According to DFT-PBE, Ce substituting for In in InScO3 [R3c] (1 in 8) has a substitution energy of -4.11 eV.
According to MACE-MPA-0 (machine-learned potential), germanium incorporated on the bismuth sublattice (next to 2 S and 4 Te) in triclinic Bi$_4$Sb$_2$STe$_8$ [P-1] (substituted fraction x = 1/8) (remark: doubtful: it includes the strain energy of another functional's geometry) has a substitution energy of 0.58 eV.
According to PET-MAD-S 1.6 (machine-learned potential), zinc incorporated on the aluminum sublattice in rhombohedral CuAl [R-3m] (substituted fraction x = 1/16) has a substitution energy of 0.05 eV.
At the MACE-MPA-0 (machine-learned potential) level, arsenic incorporated on the sulfur sublattice in trigonal MoNbSSe$_3$ [P3m1] (substituted fraction x = 1/4) (remark: doubtful: it includes the strain energy of another functional's geometry) shows a substitution energy of 2.03 eV.
At the DFT (LDA) level, tantalum incorporated on the niobium sublattice in rock-salt NbC [Fm-3m] (substituted fraction x = 1/16) (remark: doubtful: it includes the strain energy of another functional's geometry) shows a substitution energy of -0.10 eV.
According to DFT (LDA), mercury incorporated on the aluminum sublattice in orthorhombic AlGa$_3$AsP$_2$Sb [Aem2] (substituted fraction x = 1/4) (remark: doubtful: it includes the strain energy of another functional's geometry) has a substitution energy of 1.09 eV.
At the DFT-PBEsol level, mercury incorporated on the silver sublattice in rhombohedral AgNa$_3$O [R-3m] (substituted fraction x = 1/7) shows a substitution energy of -0.66 eV.
According to r²SCAN+D3(BJ), phosphorus incorporated on the selenium sublattice in monoclinic SnSSe [P2/m] (substituted fraction x = 1/8) has a substitution energy of 2.05 eV.
According to DFT (LDA), Sn substituting for Sb in La3Si3Sb [P-6m2] (1 in 4) has a substitution energy of 0.12 eV.
At the LAK level, Cl substituting for Se in Mg4SeTe3 [P-4m2] (1 in 4) (remark: doubtful: it includes the strain energy of another functional's geometry) shows a substitution energy of 1.43 eV.
According to DFT-r2SCAN, silver incorporated on the strontium sublattice in strontiofluorite (SrF$_2$) (substituted fraction x = 1/8) has a substitution energy of 9.45 eV.
At the DFT-r2SCAN level, Ni substituting for Co in CoPtSi4 [R-3m] (1 in 4) shows a substitution energy of 0.26 eV.
According to r²SCAN+rVV10, antimony incorporated on the tellurium sublattice in rhombohedral SnPbSe$_2$Te [R3m] (substituted fraction x = 1/7) (remark: doubtful: it includes the strain energy of another functional's geometry) has a substitution energy of 0.78 eV.
At the DFT-PBE level, cesium incorporated on the potassium sublattice in trigonal NaK$_2$Cl$_3$ [P-3m1] (substituted fraction x = 1/8) (remark: doubtful: it includes the strain energy of another functional's geometry) shows a substitution energy of 0.24 eV.
At the MACE-MPA-0 (machine-learned potential) level, phosphorus incorporated on the nitrogen sublattice in tetragonal Ti$_2$CN [I4$_1$/amd] (substituted fraction x = 1/8) shows a substitution energy of 3.39 eV.
According to PET-OMAD-S (machine-learned potential), carbon incorporated on the phosphorus sublattice (next to 3 Ga and 1 In) in CuPt-ordered In$_{0.5}$Ga$_{0.5}$P (biaxially strained by +1.5% in the (0001) plane ({111} in cubic notation), substituted fraction 1/14) has a substitution energy of 3.40 eV.
According to MACE-MPA-0 (machine-learned potential), tungsten incorporated on the niobium sublattice in Cr3Si-type AlNb$_3$ (substituted fraction x = 1/24) has a substitution energy of 0.06 eV.
According to PET-MAD-S 1.6 (machine-learned potential), lead incorporated on the hafnium sublattice in tetragonal Ti$_2$ZrHfN$_4$ [I4/mmm] (substituted fraction x = 1/4) has a substitution energy of 8.13 eV.
At the RPBE level, Hf substituting for Zr (6-fold site) in Ba2Zr7O16 [R-3] (1 in 7) shows a substitution energy of -0.25 eV.
At the SevenNet-0 (machine-learned potential) level, cadmium incorporated on the lithium sublattice in tetragonal LiF [I4/mmm] (+0.5% biaxial strain in the (001) plane, 1/16 doping) shows a substitution energy of 4.74 eV.
According to PBE+D3, Si substituting for N in Al2NP [R-3m] (1 in 7) has a substitution energy of 2.31 eV.
According to MACE-MPA-0 (machine-learned potential), bismuth incorporated on the mercury sublattice (site 1 of 2) in trigonal Hg$_2$CdSe$_3$ [P3m1] (substituted fraction x = 1/8) has a substitution energy of 0.46 eV.
At the rSCAN level, phosphorus incorporated on the sulfur sublattice (next to 2 Sn and 1 Ti) in rhombohedral Sn$_3$TiS$_8$ [R-3m] (substituted fraction x = 1/16) (remark: doubtful: it includes the strain energy of another functional's geometry) shows a substitution energy of 2.20 eV.
According to DFT-PBE, aluminum incorporated on the tin sublattice in Heusler SnCo$_2$V (substituted fraction x = 1/8) has a substitution energy of -1.37 eV.
According to vdW-DF2, Se substituting for S in ZnGaPS [R3m] (1 in 7) (remark: doubtful: it includes the strain energy of another functional's geometry) has a substitution energy of 0.57 eV.
At the DFT-PBE level, Al substituting for Ga in In3GaO6 [R3] (1 in 4) shows a substitution energy of -2.73 eV.
According to LAK, antimony incorporated on the calcium sublattice in infinite-layer CuCaO$_2$ (substituted fraction x = 1/8) (remark: doubtful: it includes the strain energy of another functional's geometry) has a substitution energy of 4.96 eV.
At the DFT-PBEsol level, lead incorporated on the cadmium sublattice in hexagonal CdLiC$_{12}$ [P6/mmm] (substituted fraction x = 1/4) shows a substitution energy of 1.51 eV.
According to SevenNet-0 (machine-learned potential), selenium incorporated on the nitrogen sublattice (next to 3 Hf and 3 Ti) in trigonal Ti$_2$HfN$_3$ [P-3m1] (substituted fraction x = 1/12) has a substitution energy of 4.38 eV.
According to DFT-r2SCAN, indium incorporated on the tin sublattice in rhombohedral ordered Sn$_{0.25}$Si$_{0.25}$Ge$_{0.5}$ [R3m] (substituted fraction x = 1/7) (remark: doubtful: it includes the strain energy of another functional's geometry) has a substitution energy of 0.25 eV.
According to PET-MAD-S 1.6 (machine-learned potential), germanium incorporated on the indium sublattice in CuAu-I ordered In$_{0.5}$Ga$_{0.5}$As (substituted fraction x = 1/8) has a substitution energy of 0.75 eV.
According to optB88-vdW, arsenic incorporated on the germanium sublattice (site 2 of 3) in orthorhombic ordered WGe$_{0.75}$Si$_{1.25}$ [Amm2] (substituted fraction x = 1/6) (remark: doubtful: it includes the strain energy of another functional's geometry) has a substitution energy of 0.34 eV.